Simulation summary

Q: What does r2SCAN give for hexagonal Cr3 K1 Se3 (#176)?
A: The average phonon frequency of the K atoms is 92 cm-1, the average phonon frequency of the Cr atoms is 195 cm-1 and the average phonon frequency of the Se atoms is 141 cm-1.

Q: What does r2SCAN+U give for tetragonal Co1 Ga1 O6 Te1 (#102)?
A: The average phonon frequency of the Co atoms is 340 cm-1, the average phonon frequency of the Ga atoms is 241 cm-1, the average phonon frequency of the Te atoms is 262 cm-1 and the average phonon frequency of the O atoms is 512 cm-1.

Q: What does r2SCAN+U give for tetragonal FeCr2O4?
A: The average phonon frequency of the Fe atoms is 188 cm-1, the average phonon frequency of the Cr atoms is 327 cm-1 and the average phonon frequency of the O atoms is 481 cm-1.

Task: estimate the r2SCAN+U result for CaFe2Ti2(PO4)6 (R3).
Answer: average phonon frequency of the Ca atoms 163 cm-1, average phonon frequency of the Fe atoms 265 cm-1, average phonon frequency of the Ti atoms 319 cm-1, average phonon frequency of the P atoms 616 cm-1 and average phonon frequency of the O atoms 496 cm-1

Task: estimate the r2SCAN result for AlPSeS3 (P1).
Answer: average phonon frequency of the Al atoms 317 cm-1, average phonon frequency of the P atoms 397 cm-1, average phonon frequency of the Se atoms 143 cm-1 and average phonon frequency of the S atoms 251 cm-1

Q: What does r2SCAN+rVV10 give for K2B2Se7 (C2/c)?
A: The average phonon frequency of the K atoms is 104 cm-1, the average phonon frequency of the B atoms is 579 cm-1 and the average phonon frequency of the Se atoms is 151 cm-1.

Q: What does r2SCAN give for rhombohedral Bi1 Ca2 O6 Zr1 (#146)?
A: The average phonon frequency of the Ca atoms is 222 cm-1, the average phonon frequency of the Bi atoms is 125 cm-1, the average phonon frequency of the Zr atoms is 214 cm-1 and the average phonon frequency of the O atoms is 356 cm-1.

Q: What does r2SCAN+rVV10 give for CuInSnSe4 (I-4)?
A: The average phonon frequency of the Cu atoms is 118 cm-1, the average phonon frequency of the In atoms is 124 cm-1, the average phonon frequency of the Sn atoms is 140 cm-1 and the average phonon frequency of the Se atoms is 145 cm-1.

Q: What does r2SCAN give for monoclinic B13 N2 (#12)?
A: The average phonon frequency of the B atoms is 725 cm-1 and the average phonon frequency of the N atoms is 740 cm-1.

Q: What does r2SCAN give for rhombohedral Be1 S4 Zn3 (#160)?
A: The average phonon frequency of the Zn atoms is 157 cm-1, the average phonon frequency of the Be atoms is 416 cm-1 and the average phonon frequency of the S atoms is 282 cm-1.

Q: What does r2SCAN+rVV10 give for rhombohedral As1 Cd1 P1 Sn1 (#160)?
A: The average phonon frequency is 167 cm-1, the Debye temperature from the mean lattice vibrational frequency is 321 K, the largest frequency gap in the phonon band structure is 85 cm-1, the ZPE is 31.1 meV atom⁻¹ and the specific heat capacity at constant volume c_V (T = 298 K) is 0.276 J/g·K.

Task: estimate the r2SCAN result for orthorhombic Mg1 N2 Zr1 (#62).
Answer: average phonon frequency of the Mg atoms 309 cm-1, average phonon frequency of the Zr atoms 231 cm-1 and average phonon frequency of the N atoms 500 cm-1

Task: estimate the r2SCAN result for HfCr2 (Fd-3m).
Answer: average phonon frequency of the Hf atoms 115 cm-1 and average phonon frequency of the Cr atoms 214 cm-1

Q: What does r2SCAN+rVV10 give for monoclinic Mn1 O8 Se2 (#12)?
A: The average phonon frequency of the Mn atoms is 319 cm-1, the average phonon frequency of the Se atoms is 312 cm-1 and the average phonon frequency of the O atoms is 453 cm-1.

Task: estimate the r2SCAN result for orthorhombic La4 O4 S1 Se2 (#38).
Answer: average phonon frequency of the La atoms 136 cm-1, average phonon frequency of the O atoms 360 cm-1, average phonon frequency of the Se atoms 131 cm-1 and average phonon frequency of the S atoms 166 cm-1

Task: estimate the r2SCAN result for cubic Bi1 Pt1 Se1 (#198).
Answer: average phonon frequency of the Bi atoms 100 cm-1, average phonon frequency of the Pt atoms 98 cm-1 and average phonon frequency of the Se atoms 142 cm-1

Task: estimate the r2SCAN+rVV10 result for orthorhombic Cd1 Hg2 S1 Se2 (#36).
Answer: average phonon frequency of the Hg atoms 57 cm-1, average phonon frequency of the Cd atoms 97 cm-1, average phonon frequency of the Se atoms 147 cm-1 and average phonon frequency of the S atoms 242 cm-1

Task: estimate the r2SCAN result for MgIn2TiO6 (R3).
Answer: average phonon frequency of the Mg atoms 318 cm-1, average phonon frequency of the In atoms 169 cm-1, average phonon frequency of the Ti atoms 310 cm-1 and average phonon frequency of the O atoms 435 cm-1

Q: What does r2SCAN+rVV10 give for monoclinic Cl1 H6 N2 Tl1 (#15)?
A: The average phonon frequency of the Tl atoms is 43 cm-1, the average phonon frequency of the N atoms is 491 cm-1, the average phonon frequency of the H atoms is 1668 cm-1 and the average phonon frequency of the Cl atoms is 112 cm-1.

Q: What does r2SCAN give for cubic C6 V23 (#225)?
A: The average phonon frequency of the V atoms is 252 cm-1 and the average phonon frequency of the C atoms is 527 cm-1.

Task: estimate the r2SCAN+U result for trigonal Nb1 O6 Sn1 Ti1 (#163).
Answer: average phonon frequency 354 cm-1, Debye temperature from the mean lattice vibrational frequency 679 K, largest frequency gap in the phonon band structure 17 cm-1, ZPE 65.8 meV atom⁻¹ and specific heat capacity at constant volume c_V (T = 298 K) 0.487 J/g·K

Task: estimate the r2SCAN result for RbZn(SO4)Cl (P21/c).
Answer: average phonon frequency of the Rb atoms 71 cm-1, average phonon frequency of the Zn atoms 176 cm-1, average phonon frequency of the S atoms 681 cm-1, average phonon frequency of the Cl atoms 151 cm-1 and average phonon frequency of the O atoms 504 cm-1

Q: What does r2SCAN give for monoclinic Cr2 O8 Rb1 Sc1 (#12)?
A: The average phonon frequency of the Rb atoms is 66 cm-1, the average phonon frequency of the Sc atoms is 263 cm-1, the average phonon frequency of the Cr atoms is 451 cm-1 and the average phonon frequency of the O atoms is 430 cm-1.

Task: estimate the r2SCAN result for Ag3SbF12 (P-1).
Answer: average phonon frequency 258 cm-1, Debye temperature from the mean lattice vibrational frequency 494 K, largest frequency gap in the phonon band structure 38 cm-1, ZPE 47.9 meV atom⁻¹ and specific heat capacity at constant volume c_V (T = 298 K) 0.504 J/g·K